[r2SCAN+rVV10] As1 Au1 Ba4 O1 in Cmcm, orthorhombic: single-crystal elastic constant C44 = 13.2 GPa, single-crystal elastic constant C55 = 26.2 GPa, single-crystal elastic constant C66 = 13.4 GPa
[HSE06 hybrid DFT] Cl1 Hg1 Po1 in C2/m, monoclinic: calculated E_gap = 0.65 eV
[r2SCAN meta-GGA] Au1 Hf1 Ni1 in Cmcm, orthorhombic: CIE 1976 lightness = 73, CIE a* = -1, yellowness (b*) = -5, C* (CIELAB color) = 5
[r2SCAN meta-GGA] Cu2PS4 in I-42m: average atomic basin volume of copper from Bader analysis = 13.3 Å3, average atomic basin volume of phosphorus from Bader analysis = 10.5 Å3, average atomic basin volume of sulfur from Bader analysis = 24.8 Å3